Computed values

- a shorted capacitor of wurtzite Al0.67Sc0.33N (0001) between Mo(110) electrodes, 8 cation planes thick, ordered alloy with zigzag chains of the rarer cation, bcc Mo strained to fit the film, single domain, with 1/3 F added for each outermost cation at its top interface, polarized toward the top interface, planes counted from the interface that the polarization points away from: r2SCAN+rVV10 (remark: not checked against measurements) polar cation–anion off-centring along the film normal in cation layer 1 0.54 Å, polar cation–anion off-centring along the film normal in cation layer 2 0.51 Å, polar cation–anion off-centring along the film normal in cation layer 3 0.51 Å, polar cation–anion off-centring along the film normal in cation layer 4 0.52 Å, polar cation–anion off-centring along the film normal in cation layer 5 0.52 Å, polar cation–anion off-centring along the film normal in cation layer 6 0.51 Å
- wurtzite-phase Ga0.67Sc0.33N (0001) layer between two grounded Al-terminated NiAl (001) contacts, 8 cation planes thick, ordered alloy with zigzag chains of the rarer cation, CsCl-type NiAl strained to fit the film, abrupt single-domain model, planes counted from the interface that the polarization points away from: r2SCAN+rVV10 (remark: not checked against measurements) polar cation–anion off-centring along the film normal in cation layer 1 0.63 Å, polar cation–anion off-centring along the film normal in cation layer 2 0.61 Å, polar cation–anion off-centring along the film normal in cation layer 3 0.61 Å, polar cation–anion off-centring along the film normal in cation layer 4 0.60 Å, polar cation–anion off-centring along the film normal in cation layer 5 0.61 Å, polar cation–anion off-centring along the film normal in cation layer 6 0.61 Å
- Ru/o-Hf0.5Zr0.5O2/Ru stack in short circuit ((111)-oriented Pca2_1 film, (0001)-oriented metal), 6 cation planes thick, ordered alloy, hcp Ru strained to fit the film, abrupt single-domain model, polarization counted from cubic fluorite, with Sn in place of all the outermost cations at its top interface, polarized toward the top interface, planes counted from the interface that the polarization points away from: r2SCAN+rVV10 (remark: not checked against measurements) polar cation–anion off-centring along the film normal in cation layer 1 0.16 Å, polar cation–anion off-centring along the film normal in cation layer 2 0.19 Å, polar cation–anion off-centring along the film normal in cation layer 3 0.18 Å, polar cation–anion off-centring along the film normal in cation layer 4 0.18 Å, polar cation–anion off-centring along the film normal in cation layer 5 0.19 Å, polar cation–anion off-centring along the film normal in cation layer 6 0.08 Å
- Rh(111)/Pca2_1-Hf0.5Zr0.5O2(111)/Rh(111) junction in short circuit, 10 cation planes thick, ordered alloy, fcc Rh strained to fit the film, abrupt single-domain model, polarization counted from cubic fluorite, planes counted from the interface that the polarization points away from: r2SCAN+rVV10 (remark: not checked against measurements) polar cation–anion off-centring along the film normal in cation layer 1 0.14 Å, polar cation–anion off-centring along the film normal in cation layer 2 0.18 Å, polar cation–anion off-centring along the film normal in cation layer 3 0.17 Å, polar cation–anion off-centring along the film normal in cation layer 4 0.17 Å, polar cation–anion off-centring along the film normal in cation layer 5 0.17 Å, polar cation–anion off-centring along the film normal in cation layer 6 0.17 Å
- Ru/o-HfO2/Ru stack in short circuit ((111)-oriented Pca2_1 film, (0001)-oriented metal), 6 cation planes thick, hcp Ru strained to fit the film, abrupt single-domain model, polarization counted from cubic fluorite, with 1/2 N added for each outermost cation at its top interface, polarized away from the top interface, planes counted from the interface that the polarization points away from: r2SCAN+rVV10 (remark: not checked against measurements) polar cation–anion off-centring along the film normal in cation layer 1 0.17 Å, polar cation–anion off-centring along the film normal in cation layer 2 0.16 Å, polar cation–anion off-centring along the film normal in cation layer 3 0.16 Å, polar cation–anion off-centring along the film normal in cation layer 4 0.16 Å, polar cation–anion off-centring along the film normal in cation layer 5 0.16 Å, polar cation–anion off-centring along the film normal in cation layer 6 0.21 Å